Calculated properties

formula & symmetry & method & atomic volume [Å³/atom] \\
\hline
Ba2CuO2F2 & I4/mmm & r2SCAN meta-GGA & 16.0 \\